Calculated properties

Within r2SCAN, InTlF6 in R-3, #148 is found to have a bulk modulus B_0 of 27 GPa. Within r2SCAN, CsBiS2 in R3m, #160 (in the unit cell of RbBiS2) is found to have a bulk modulus B_0 of 54 GPa. Rb2AgAuH6 in I4/mmm, #139 was studied in PET-MAD-S 1.6 (machine-learned potential), where its bulk modulus B_0 equals 19 GPa. Sc2RuCu in Fm-3m, #225 was studied in HSE06, where its bulk modulus B_0 equals 122 GPa. La2Te2HF in P-6m2, #187 was studied in PET-MAD-S 1.6+D3(BJ) (machine-learned potential), where its bulk modulus B_0 equals 70 GPa. Zr2CoNiSi2 in R-3m, #166 was studied in PET-OMat-S (machine-learned potential), where its bulk modulus B_0 equals 129 GPa. Within PET-OMAD-S (machine-learned potential), YHf3N4 in P6_3/mmc, #194 is found to have a bulk modulus B_0 of 229 GPa. LaPt4Al2 in I4/mmm, #139 was studied in MACE-MPA-0 (machine-learned potential), where its bulk modulus B_0 equals 138 GPa. Within MACE-MPA-0 (machine-learned potential), CdPtF6 in P-31c is found to have a bulk modulus B_0 of 33 GPa. Au9Zn2 in C2/m, #12 was studied in MACE-MPA-0 (machine-learned potential), where its bulk modulus B_0 equals 123 GPa. Within PBEsol, Ta2Nb2Ru5Co in P-1, #2 (remark: doubtful: it relaxed to a cell whose proportions differ from the given one's by over 8%) is found to have a bulk modulus B_0 of 268 GPa. Hf5Ga2Si3 in R-3m, #166 was studied in MACE-MPA-0 (machine-learned potential), where its bulk modulus B_0 equals 100 GPa. Zr2VCu3 in P4/mmm was studied in PBEsol, where its bulk modulus B_0 equals 142 GPa. Within PET-MAD-S 1.6 (machine-learned potential), Sr4BiBr5 in C2/m, #12 is found to have a bulk modulus B_0 of 15 GPa. Ta5Ni in P4/mmm was studied in r2SCAN, where its bulk modulus B_0 equals 208 GPa. PdNi2AgIn2 in Cmmm, #65 was studied in PET-OMat-S (machine-learned potential), where its bulk modulus B_0 equals 96 GPa.